DFT results

According to DFT-PBEsol, tetragonal lithium aluminum iodide (I-4) has an elastic modulus C13 of 6.25 GPa, an elastic modulus C33 of 11.20 GPa, an elastic modulus C44 of 5.82 GPa, a polycrystalline Poisson's ratio ν (Hill average) of 0.265, a v_L (polycrystal) of 1.655 km/s and an isotropic aggregate V_S of 0.936 km/s. According to DFT-r2SCAN, SnTaNbS5O (Cm) has an average volume per atom of 22.5 Å³ per atom. At the PBEsol+DMFT level, orthorhombic Hf2CrN (Immm) shows a maximum long-time d-shell magnetic moment in the paramagnetic phase of 0.824 μ_B, a maximum instantaneous local moment of a d shell of 2.159 μ_B and a quasiparticle mass enhancement 1/Z of 1.563. According to DFT-PBEsol, hexagonal SrCo2Al9 (P6/mmm) has an average volume per atom of 17.2 Å³ per atom.